Simulation summary

Compound  Symmetry  Theory  Volume [Å³ per atom]
Cd2TeSe  R3m, rhombohedral  r2SCAN+rVV10  31.4